Computed values

* NbAu₂(10-10)/magnesium diboride (0001) interface: r2SCAN+rVV10 work of interfacial separation 5.82 J/m2, shortest nearest-neighbor distance across the interface 2.33 Å, ΔΦ (NbAu₂ relative to MgB₂) -1.08 eV
* nickel(111) bonded to calcium stannate (001): r2SCAN+rVV10 (remark: this method failed a lab check: a work of adhesion's change between two substrates) work of separation (WoS) 2.16 J/m2, work of adhesion W_ad (at most 2γ_metal) 2.16 J/m2, Young's contact angle 97 deg
* tungsten ditelluride (001)/gallium phosphide (110) interface: r2SCAN+rVV10 (remark: this method failed a lab check: work of separation) work of interfacial separation 0.26 J/m2
* P63mc CdS(11-20) on I-42m Cu2ZnSiTe4(110): r2SCAN+rVV10 work of interfacial separation 0.43 J/m2, shortest nearest-neighbor distance across the interface 2.19 Å, dipole potential step across the interface 0.25 eV
* tin(100) bonded to magnesium silicon nitride (100): r2SCAN+rVV10 (remark: this method failed its lab check) work of separation (WoS) 1.21 J/m2, work of adhesion W_ad (at most 2γ_metal) 1.19 J/m2, Young's contact angle 0 deg
* lanthanum monotelluride (100)/YNiBi(100) interface: r2SCAN+rVV10 (remark: this method failed a lab check: work of separation) work of interfacial separation 1.78 J/m2
* R-3 BaSnF6(01-12) on P212121 ZnO2H2(001): r2SCAN+rVV10 work of interfacial separation 0.71 J/m2, shortest nearest-neighbor distance across the interface 1.89 Å, dipole potential step across the interface -0.17 eV
* TiIr₃(110)/tantalum(110) interface: r2SCAN+rVV10 work of interfacial separation 6.49 J/m2, shortest nearest-neighbor distance across the interface 2.56 Å, ΔΦ (TiIr₃ relative to Ta) -0.20 eV
* ScPt₃(100)/SrGa₄O₇(110) interface: r2SCAN+rVV10 (remark: this method failed a lab check: work of separation) work of interfacial separation 2.35 J/m2
* thallium(0001) bonded to polar orthorhombic hafnia-type hafnium oxide (100): r2SCAN+rVV10 (remark: this method failed a lab check: a work of adhesion's change between two substrates) work of separation (WoS) 0.46 J/m2, work of adhesion W_ad (at most 2γ_metal) 0.46 J/m2, Young's contact angle 91 deg
* hafnium silicate (101)/lithium antimonide (110) interface: r2SCAN+rVV10 work of interfacial separation 1.42 J/m2, shortest nearest-neighbor distance across the interface 1.83 Å, dipole potential step across the interface -2.08 eV
* calcium(110)/hexagonal gallium nitride (11-20) interface: r2SCAN+rVV10 (remark: this method failed a lab check: work of separation) work of interfacial separation 2.04 J/m2